DFT results

hafnium zirconate (HfZrO4) [Pc], defect pair of a native oxygen interstitial and substitutional tungsten on the hafnium site (O_i–W_Hf), polar orthorhombic phase, Hf and Zr in alternate (001) planes, charge -2, spin 1, about C1 symmetry, nucleus: Hf with 8 O at 2.07 to 2.35 Å, 3.5 Å from the atom with the most spin | DD-PBE0 on HSE06 geometries | N↑ − N↓ in the atom's Voronoi cell 0.009 electrons
cubic Y2O3 [Ia-3], interstitial O next to interstitial O, charge +1, spin 1/2, about C1 symmetry, nucleus: Y with 6 O at 2.16 to 2.32 Å, 2.3 Å from the atom with the most spin | PBEsol on HSE06 geometries | N↑ − N↓ in the atom's Voronoi cell -0.003 electrons
hafnon (hafnium orthosilicate), substitutional cobalt on the hafnium site (CoHf), charge -1, spin 2, about C2v symmetry, nucleus: O with 1 Si at 1.63 Å, 1 Co at 2.03 Å and 1 Hf at 2.23 Å, 2.03 Å from the atom with the most spin, mean of 2 alike | r2SCAN on HSE06 geometries | N↑ − N↓ in the atom's Voronoi cell 0.100 electrons
4H-carborundum, defect pair of substitutional chlorine on the carbon site and substitutional arsenic on the silicon site (ClC–AsSi), 4H polytype, charge -1, spin 1/2, on the hexagonal site of C and the hexagonal site of Si, about C1 symmetry, nucleus: Si with 3 C at 1.83 to 1.84 Å and 1 Cl at 2.40 Å, with the most spin | r2SCAN on HSE06 geometries | N↑ − N↓ in the atom's Voronoi cell 0.284 electrons